Q: What does DFT (r2SCAN) give for monoclinic Rh₇Pt₅ in C2/m?
A: The formation energy is 0.01 eV/atom.

Q: What does DFT-PBEsol give for hexagonal Zr₆FeAl₂ in P6̄2m?
A: The formation energy is -0.32 eV/atom.

Measurements on MnPt3 (AuCu3 type, Pm-3m) find a saturation magnetisation of 0.5 T (293 K). Measurements on MnPt3 (Cu3Au type, Pm-3m) find an ordered moment of 3.6 μB (for Mn, 77 K, atomically ordered).
Q: What does DFT (r2SCAN) give for tetragonal MnPt₃ in I4/mmm?
A: The largest atomic moment is 4.02 μB, the magnetisation is 0.00 T, the size of the spin polarisation at Fermi level is 0.00 % and the lead of parallel spins over the best other order is -90 meV per magnetic atom.

Task: estimate the DFT (r2SCAN) result for a (022̄1)-oriented surface of rhombohedral Na₉ScMo₆O₂₄ in R3̄.
Answer: surface energy 0.44 J/m2

Q: What does r2SCAN+rVV10 give for orthorhombic ZnSiAsP in I2₁2₁2₁?
A: The net magnetic moment is 0.00 μB/atom.

Task: estimate the HSE06 with spin-orbit coupling where it matters, at 300 K result for CaAg2Te2 in P-3m1.
Answer: density-of-states mass of the holes in HSE06 0.35 mₑ

Q: What does DFT (r2SCAN) give for Sc3BO6 in Cmc21?
A: The density is 3.98 g/cm³, the energy above competing phases is 56 meV/atom and the cohesive energy is 7.04 eV/atom.

Task: estimate the r2SCAN+rVV10 result for monoclinic Mg₂HgZn₂Se₅ in C2.
Answer: density 5.14 g/cm³, energy above competing phases 26 meV/atom and cohesive energy 3.07 eV/atom

Task: estimate the hybrid DFT (HSE06) result for triclinic Sr₄Hf₃GeO₁₂ in P1̄.
Answer: computed band gap 5.88 eV

Q: What does DFT (r2SCAN) give for a (310)-oriented surface of tetragonal Zr₄CN in I4₁md?
A: The adsorption energy of O by r2SCAN is -3.851 eV.

Q: What does DFT (r2SCAN) give for monoclinic Hf₈C₂O in C2/m?
A: The computed band gap is 0.00 eV.

Q: What does DFT (r2SCAN) give for a neutral O vacancy (V_O) in triclinic Cd₄Sn₄O₁₁ in P1 (O-rich)?
A: The formation energy is 2.95 eV.

Task: estimate the r2SCAN+rVV10 result for orthorhombic Sc₅Te₂ in Cmcm.
Answer: bulk modulus 72 GPa

Q: What does DFT (r2SCAN) give for orthorhombic Ca₃Se₂S in Immm?
A: The elongation of the equilibrium shape is 1, the flatness of the equilibrium shape is 1.007, the share of the equilibrium shape on its main form of face is 67 %, the mean surface energy of the equilibrium shape is 0.46 J/m², the formation energy of a 5 nm particle is -2.254 eV per atom and the sphericity of the equilibrium shape is 0.81.

Q: What does r2SCAN+rVV10 give for a (021)-oriented surface of orthorhombic ScGe₃ in Cmcm?
A: The surface energy is 1.17 J/m2.

Q: What does DFT (r2SCAN) give for tetragonal LaMg₈Al₄ in I4/mmm?
A: The volume is 21.4 Å³/atom.

Q: What does r2SCAN+rVV10 give for hexagonal YNbB₄ in P6/mmm?
A: The density is 6.01 g/cm³, the energy above competing phases is -59 meV/atom, the cohesive energy is 6.87 eV/atom and the states at Fermi level is 0.16 per eV per atom.

Q: What does DFT (r2SCAN) give for a (021)-oriented surface of orthorhombic La₅Al₂ in Ibam?
A: The surface energy is 0.81 J/m2.

Q: What does DFT (r2SCAN) give for a (112̄2)-oriented surface of hexagonal Hf₆Zr₃N in P6₃/mcm?
A: The surface energy is 2.03 J/m2.

Task: estimate the r2SCAN+rVV10 result for monoclinic GeI₂F₂ in C2/c.
Answer: shear modulus 6 GPa and Young's modulus 16 GPa

Task: estimate the RPBE result for a (401)-oriented surface of monoclinic thallium antimonide (TlSb) in C2/m.
Answer: surface energy 0.04 J/m2

Q: What does DFT (r2SCAN) give for K2NiF4-type Sr₂MoO₄?
A: The bulk modulus is 145 GPa.

Q: What does the Bethe-Salpeter equation (on r2SCAN's bands) give for orthorhombic La₃BiO₆ in Cmcm?
A: The binding energy of the lowest singlet exciton by the Bethe-Salpeter equation is 0.445 eV, the separation of the lowest singlet from the first that isn't dark is 0.000 meV and the height of the lowest singlet exciton above the lowest triplet is 372.3 meV.

Task: estimate the r2SCAN+rVV10 result for a (201)-oriented surface of tetragonal Zr₄GaP in P4/mcc.
Answer: surface energy 2.29 J/m2